{"compound": "an As vacancy near the interface of Al2O3 on In0.5Ga0.5As(110)", "system": "3.1 Å into the In0.5Ga0.5As from interface 1, the upper (110) face of In0.5Ga0.5As against Al2O3, at a site bonded to 2 Ga + 2 In", "method": "HISS", "remark": "one site in one model; one charge is only metastable; includes a wider rearrangement of the stack; not converged with the cell's size; the same calculation in HSE06 missed its lab check", "-1/-2 trap level above the In0.5Ga0.5As valence band edge [eV]": 1.30, "-1/-3 trap level above the In0.5Ga0.5As valence band edge [eV]": 1.24, "-2/-3 trap level above the In0.5Ga0.5As valence band edge [eV]": 1.17}